Eu₃In₂P₄ (Pnnm, no. 58)
functional: revPBE+D3
formation enthalpy: -0.9 eV atom⁻¹